Simulation summary

Formula  Symmetry  Theory  Splitting of the top two valence bands [eV]
LiTl2PaTe4  P2/m, no. 10  r2SCAN+rVV10  0.48